{"formula": "Sr3Ti2GeO9", "sg": "P-3m1", "xc": "GGA-PBEsol", "calculated band gap Eg [eV]": 2.4}
{"formula": "SrCaYAgSe4", "sg": "P2/m, monoclinic", "xc": "HSE", "calculated band gap Eg [eV]": 1.8}
{"formula": "C2Si3", "sg": "Cm, monoclinic", "xc": "r2SCAN+rVV10", "calculated band gap Eg [eV]": 0.0}
{"formula": "MgK2ZnH4F2", "sg": "I4/mmm", "xc": "B3LYP", "calculated band gap Eg [eV]": 2.5}